At the r2SCAN with HSE06 band edges level, a vacancy on the barium sublattice (VBa) in BaO₂Zn (P3₁21, #152) (at the allowed chemical potentials that minimize its formation energy) (remark: further charges may be stable) shows a ΔHf (EF = E_VBM + Eg/2) of 1.42 eV.
According to r2SCAN+rVV10 with HSE06 band edges, a nitrogen-on-sulfur substitution (NS) in Ga₂MgS₂Se₂ (R-3m, #166) (at the allowed chemical potentials that minimize its formation energy) (remark: further charges may be stable) has a ΔHf (EF = E_VBM + Eg/2) of 2.26 eV.